alpha-quartz SiO2 (P3221), Ag on Si's site, charge 0, spin 1/2, about C2 symmetry, nucleus: Si with 4 O at 1.61 to 1.62 Å, 4.13 Å from the atom with the most spin, mean of 2 alike
functional: hybrid DFT (HSE06)
remark: HSE06, which gave the structure, may spread the hole too far; the isotropic part lacks core polarization
principal ²⁹Si hyperfine value (smallest in size): -0.92 MHz
principal ²⁹Si hyperfine value (middle in size): -0.94 MHz
principal ²⁹Si hyperfine value (largest in size): -2.15 MHz

diamond cubic Si (Fd-3m), complex formed by a substitutional In impurity and a Si vacancy, charge 0, spin 1/2, about C2h symmetry, nucleus: Si with 4 Si at 2.35 to 2.36 Å, 3.91 Å from the atom with the most spin, mean of 4 alike
functional: hybrid DFT (HSE06)
remark: sensitive to the k-mesh; the isotropic part lacks core polarization
principal ²⁹Si hyperfine value (smallest in size): -6.91 MHz
principal ²⁹Si hyperfine value (middle in size): -7.22 MHz
principal ²⁹Si hyperfine value (largest in size): -15.4 MHz

4H-SiC, Cr on the Si site, 4H polytype, charge +1, spin 1/2, on the hexagonal site of Si, about C1 symmetry, nucleus: Si with 4 C at 1.87 to 1.91 Å, 3.1 Å from the atom with the most spin, the higher in isotropic coupling's size of 2 such
functional: hybrid DFT (HSE06)
remark: the isotropic part lacks core polarization
principal ²⁹Si hyperfine value (smallest in size): -14.8 MHz
principal ²⁹Si hyperfine value (middle in size): -15.4 MHz
principal ²⁹Si hyperfine value (largest in size): -21.1 MHz

Si₂N₂O (Cmc2₁), complex formed by C on the N site and the O vacancy, charge +2, spin 1/2, about C1 symmetry, nucleus: Si with 1 O at 1.61 Å, 2 N at 1.70 to 1.75 Å and 1 C at 1.80 Å, 1.8 Å from the atom with the most spin
functional: hybrid DFT (HSE06)
remark: the isotropic part lacks core polarization
principal ²⁹Si hyperfine value (smallest in size): 32.1 MHz
principal ²⁹Si hyperfine value (middle in size): 35.5 MHz
principal ²⁹Si hyperfine value (largest in size): 36.9 MHz

beta-Si₃N₄, Cr on the Si site, charge -1, spin 3/2, about Cs symmetry, nucleus: Si with 4 N at 1.70 to 1.75 Å, 3.13 Å from the atom with the most spin, mean of 2 alike
functional: hybrid DFT (HSE06)
remark: the isotropic part lacks core polarization
principal ²⁹Si hyperfine value (smallest in size): -9.12 MHz
principal ²⁹Si hyperfine value (middle in size): -9.35 MHz
principal ²⁹Si hyperfine value (largest in size): -11.9 MHz

zinc-blende Si₀.₅Ge₀.₅ (F-43m), Ge vacancy, an ordered alloy, charge -3, spin 1/2, about C2v symmetry, nucleus: Si with 4 Ge at 2.40 to 2.43 Å, 4.32 Å from the atom with the most spin, mean of 4 alike
functional: hybrid DFT (HSE06)
remark: a lower, rearranged state exists; the state is in doubt; the isotropic part lacks core polarization
principal ²⁹Si hyperfine value (smallest in size): -11.9 MHz
principal ²⁹Si hyperfine value (middle in size): -12.2 MHz
principal ²⁹Si hyperfine value (largest in size): -18.6 MHz